Computed values

According to HSE06, N on O's site with added H near the interface of amorphous SiO2 on amorphous InGaZnO4 (model 2) (3.5 Å into the amorphous InGaZnO4 from interface 2) (remark: one site in one model; the passivant doesn't stay bonded at the defect; its depth differs with its charge; this method missed its lab check) has an a_iso (14N, atom with the most spin, q = +3) of 33.6 MHz.